DFT results

crystal  symmetry  case  method  maximum site-projected spin moment [μ_B]
Zr<sub>3</sub>CrSe<sub>6</sub> (zirconium chromium selenide)  #148  -  HSE  3.897
SrCoPdO6  P-31m  -1% uniaxial strain along [0001]  optPBE-vdW  1.107
MoPt2Se6  C2/m  -  HSE  1.904
ScMnF<sub>5</sub> (scandium manganese fluoride)  #15  -  GGA-PBEsol  4.230
HfPtVS6  P-31m  -  HSE06+D3(BJ)  1.407
VGeO<sub>4</sub>  #109  -  GGA-PBEsol  0.842
Rb<sub>2</sub>MnBr<sub>4</sub> (rubidium manganese bromide)  #69  +1% uniaxial strain parallel to [001]  optPBE-vdW  4.319
C<sub>12</sub>H<sub>36</sub>Cl<sub>12</sub>O<sub>6</sub>S<sub>6</sub>Tc<sub>3</sub>  #2  at 3 GPa  vdW-DF-cx  2.150